Calculated properties

Compound; Case; Functional; Remark; Stable charge state at the a-In3GaZn2O8 VBM [e]; Stable charge state with the Fermi level at the conduction band minimum of a-In3GaZn2O8 [e]
V_O defect in the interface region of a-HfO2 on a-In3GaZn2O8; at a depth of 6.4 Å in amorphous In3GaZn2O8 from interface 1, with 1 Ga, 2 In and 1 Zn nearest neighbors; TASK; "one site in one model; shallow levels aren't counted; a lower structure may be missing"; 2; 0.00
W replacing In near the interface of an amorphous Al2O3 layer on amorphous In3GaZn2O8; 2.5 Å from interface 1 on the amorphous In3GaZn2O8 side; HISS; "one site in one model; shallow levels aren't counted"; 3; 2